Simulation summary

We ran PBEsol, quasi-harmonic to first order on Sr2AuAs (No. 225) and found that its mean linear thermal expansivity at room temperature calculated with the PBEsol functional is 17.7 ×10⁻⁶ K⁻¹, its linear thermal expansivity α averaged from 300 K to 1000 K using the PBEsol functional is 18.0 ×10⁻⁶ K⁻¹, its thermodynamic Gruneisen parameter γ_th from PBEsol at room temperature is 1.65 and its PBEsol thermal pressure coefficient at room temperature is 2.53 MPa/K.
When YOs4P12 (Im-3) is calculated with PBEsol, quasi-harmonic to first order, the mean linear thermal expansivity at room temperature calculated with the PBEsol functional is 7.2 ×10⁻⁶ K⁻¹, the linear thermal expansivity α averaged from 300 K to 1000 K using the PBEsol functional is 8.1 ×10⁻⁶ K⁻¹, the thermodynamic Gruneisen parameter γ_th from PBEsol at room temperature is 1.74 and the PBEsol thermal pressure coefficient at room temperature is 4.00 MPa/K.
When CuSe (No. 216) is calculated with PBEsol, quasi-harmonic to first order, the mean linear thermal expansivity at room temperature calculated with the PBEsol functional is 4.7 ×10⁻⁶ K⁻¹, the linear thermal expansivity α averaged from 300 K to 1000 K using the PBEsol functional is 5.6 ×10⁻⁶ K⁻¹, the thermodynamic Gruneisen parameter γ_th from PBEsol at room temperature is 0.56 and the PBEsol thermal pressure coefficient at room temperature is 1.13 MPa/K.
When Ca3Ag3TlP2 (No. 189) is calculated with PBEsol, quasi-harmonic to first order, the mean linear thermal expansivity at room temperature calculated with the PBEsol functional is 18.6 ×10⁻⁶ K⁻¹ and the thermodynamic Gruneisen parameter γ_th from PBEsol at room temperature is 1.96.
We ran PBEsol, quasi-harmonic to first order on ThRuBN (No. 129) and found that its mean linear thermal expansivity at room temperature calculated with the PBEsol functional is 6.2 ×10⁻⁶ K⁻¹, its linear thermal expansivity α averaged from 300 K to 1000 K using the PBEsol functional is 7.1 ×10⁻⁶ K⁻¹, its thermodynamic Gruneisen parameter γ_th from PBEsol at room temperature is 1.63 and its PBEsol thermal pressure coefficient at room temperature is 4.11 MPa/K.
When BaB2C5 (No. 5) is calculated with PBEsol, quasi-harmonic to first order, the mean linear thermal expansivity at room temperature calculated with the PBEsol functional is 1.8 ×10⁻⁶ K⁻¹, the linear thermal expansivity α averaged from 300 K to 1000 K using the PBEsol functional is 3.2 ×10⁻⁶ K⁻¹, the thermodynamic Gruneisen parameter γ_th from PBEsol at room temperature is 0.37 and the PBEsol thermal pressure coefficient at room temperature is 0.55 MPa/K.
We ran PBEsol, quasi-harmonic to first order on ScZr (C2/m) and found that its mean linear thermal expansivity at room temperature calculated with the PBEsol functional is 6.9 ×10⁻⁶ K⁻¹, its linear thermal expansivity α averaged from 300 K to 1000 K using the PBEsol functional is 7.4 ×10⁻⁶ K⁻¹ and its thermodynamic Gruneisen parameter γ_th from PBEsol at room temperature is 0.89.
When La2Hg2Cd12Zn3 (No. 12) is calculated with PBEsol, quasi-harmonic to first order, the mean linear thermal expansivity at room temperature calculated with the PBEsol functional is 22.6 ×10⁻⁶ K⁻¹, the thermodynamic Gruneisen parameter γ_th from PBEsol at room temperature is 2.43 and the PBEsol thermal pressure coefficient at room temperature is 4.75 MPa/K.
We ran PBEsol, quasi-harmonic to first order on SrAg2Si2 (No. 139) and found that its mean linear thermal expansivity at room temperature calculated with the PBEsol functional is 15.3 ×10⁻⁶ K⁻¹, its linear thermal expansivity α averaged from 300 K to 1000 K using the PBEsol functional is 16.0 ×10⁻⁶ K⁻¹ and its thermodynamic Gruneisen parameter γ_th from PBEsol at room temperature is 1.88.
When TmTl7 (No. 225) is calculated with PBEsol, quasi-harmonic to first order, the mean linear thermal expansivity at room temperature calculated with the PBEsol functional is 25.5 ×10⁻⁶ K⁻¹ and the thermodynamic Gruneisen parameter γ_th from PBEsol at room temperature is 2.26.
When AgZn2 (Fd-3m) is calculated with PBEsol, quasi-harmonic to first order, the mean linear thermal expansivity at room temperature calculated with the PBEsol functional is 24.5 ×10⁻⁶ K⁻¹ and the thermodynamic Gruneisen parameter γ_th from PBEsol at room temperature is 2.86.
We ran PBEsol, quasi-harmonic to first order on rock salt YAs (No. 225) and found that its mean linear thermal expansivity at room temperature calculated with the PBEsol functional is 9.7 ×10⁻⁶ K⁻¹, its linear thermal expansivity α averaged from 300 K to 1000 K using the PBEsol functional is 10.1 ×10⁻⁶ K⁻¹ and its thermodynamic Gruneisen parameter γ_th from PBEsol at room temperature is 1.43.
When Zr3B4C (No. 166) is calculated with PBEsol, quasi-harmonic to first order, the mean linear thermal expansivity at room temperature calculated with the PBEsol functional is 5.1 ×10⁻⁶ K⁻¹, the linear thermal expansivity α averaged from 300 K to 1000 K using the PBEsol functional is 6.6 ×10⁻⁶ K⁻¹, the thermodynamic Gruneisen parameter γ_th from PBEsol at room temperature is 1.39 and the PBEsol thermal pressure coefficient at room temperature is 3.61 MPa/K.
When Sc2Re3Al (No. 194) is calculated with PBEsol, quasi-harmonic to first order, the mean linear thermal expansivity at room temperature calculated with the PBEsol functional is 6.5 ×10⁻⁶ K⁻¹, the linear thermal expansivity α averaged from 300 K to 1000 K using the PBEsol functional is 7.0 ×10⁻⁶ K⁻¹, the thermodynamic Gruneisen parameter γ_th from PBEsol at room temperature is 1.59 and the PBEsol thermal pressure coefficient at room temperature is 3.69 MPa/K.
We ran PBEsol, quasi-harmonic to first order on ErInTe2 (No. 166) and found that its mean linear thermal expansivity at room temperature calculated with the PBEsol functional is 19.8 ×10⁻⁶ K⁻¹ and its thermodynamic Gruneisen parameter γ_th from PBEsol at room temperature is 1.53.
We ran PBEsol, quasi-harmonic to first order on Ti5Si3C (No. 193) and found that its mean linear thermal expansivity at room temperature calculated with the PBEsol functional is 8.0 ×10⁻⁶ K⁻¹, its linear thermal expansivity α averaged from 300 K to 1000 K using the PBEsol functional is 9.1 ×10⁻⁶ K⁻¹, its thermodynamic Gruneisen parameter γ_th from PBEsol at room temperature is 1.48 and its PBEsol thermal pressure coefficient at room temperature is 3.83 MPa/K.
We ran PBEsol, quasi-harmonic to first order on fcc NiH and found that its mean linear thermal expansivity at room temperature calculated with the PBEsol functional is 17.9 ×10⁻⁶ K⁻¹ and its thermodynamic Gruneisen parameter γ_th from PBEsol at room temperature is 2.40.
When LaB2C4 (No. 51) is calculated with PBEsol, quasi-harmonic to first order, the mean linear thermal expansivity at room temperature calculated with the PBEsol functional is 4.5 ×10⁻⁶ K⁻¹, the linear thermal expansivity α averaged from 300 K to 1000 K using the PBEsol functional is 5.7 ×10⁻⁶ K⁻¹, the thermodynamic Gruneisen parameter γ_th from PBEsol at room temperature is 0.91 and the PBEsol thermal pressure coefficient at room temperature is 1.70 MPa/K.
We ran PBEsol, quasi-harmonic to first order on YAl2Si2 (No. 164) and found that its mean linear thermal expansivity at room temperature calculated with the PBEsol functional is 10.1 ×10⁻⁶ K⁻¹, its linear thermal expansivity α averaged from 300 K to 1000 K using the PBEsol functional is 11.1 ×10⁻⁶ K⁻¹, its thermodynamic Gruneisen parameter γ_th from PBEsol at room temperature is 1.31 and its PBEsol thermal pressure coefficient at room temperature is 2.45 MPa/K.
When CuSi2P2 (No. 141) is calculated with PBEsol, quasi-harmonic to first order, the mean linear thermal expansivity at room temperature calculated with the PBEsol functional is 3.3 ×10⁻⁶ K⁻¹, the linear thermal expansivity α averaged from 300 K to 1000 K using the PBEsol functional is 4.5 ×10⁻⁶ K⁻¹, the thermodynamic Gruneisen parameter γ_th from PBEsol at room temperature is 0.50 and the PBEsol thermal pressure coefficient at room temperature is 0.97 MPa/K.
When ZrTcSi (No. 189) is calculated with PBEsol, quasi-harmonic to first order, the mean linear thermal expansivity at room temperature calculated with the PBEsol functional is 6.2 ×10⁻⁶ K⁻¹, the linear thermal expansivity α averaged from 300 K to 1000 K using the PBEsol functional is 6.8 ×10⁻⁶ K⁻¹ and the thermodynamic Gruneisen parameter γ_th from PBEsol at room temperature is 1.62.
When Nd3ThN4 (No. 221) is calculated with PBEsol, quasi-harmonic to first order, the mean linear thermal expansivity at room temperature calculated with the PBEsol functional is 8.5 ×10⁻⁶ K⁻¹, the linear thermal expansivity α averaged from 300 K to 1000 K using the PBEsol functional is 9.2 ×10⁻⁶ K⁻¹, the thermodynamic Gruneisen parameter γ_th from PBEsol at room temperature is 1.87 and the PBEsol thermal pressure coefficient at room temperature is 4.11 MPa/K.
We ran PBEsol, quasi-harmonic to first order on ZrTi2 (P6/mmm) and found that its mean linear thermal expansivity at room temperature calculated with the PBEsol functional is 6.8 ×10⁻⁶ K⁻¹, its linear thermal expansivity α averaged from 300 K to 1000 K using the PBEsol functional is 7.3 ×10⁻⁶ K⁻¹ and its thermodynamic Gruneisen parameter γ_th from PBEsol at room temperature is 1.04.
When ThSbTe (P4/nmm) is calculated with PBEsol, quasi-harmonic to first order, the mean linear thermal expansivity at room temperature calculated with the PBEsol functional is 10.2 ×10⁻⁶ K⁻¹, the linear thermal expansivity α averaged from 300 K to 1000 K using the PBEsol functional is 10.4 ×10⁻⁶ K⁻¹, the thermodynamic Gruneisen parameter γ_th from PBEsol at room temperature is 1.67 and the PBEsol thermal pressure coefficient at room temperature is 2.37 MPa/K.